First-principles data

At the SOGGA level, a sheet of ZrSeTe shows a work function of 4.97 eV.
According to hybrid DFT (HSE06), the (11-20) surface of hafnium indium nitride Hf2InN (R3m, No. 160) (4.8 Å thin film) has a calculated band gap of 0.00 eV.
According to r²SCAN+D3(BJ)-ATM, Sn replacing P (next to 4 Al) in In2Al5P3As4 (R3m, No. 160) (site fraction 1/9) has a substitution energy of 2.78 eV.
At the r²SCAN+SOC level, a neutral missing In atom (next to 2 As and 2 Sb) in In2B2As3Sb (Cm, No. 8) (relative to the pure elements, supercell of 48 atoms) (remark: doubtful: it includes the strain energy of another functional's geometry) shows a formation energy of -0.58 eV.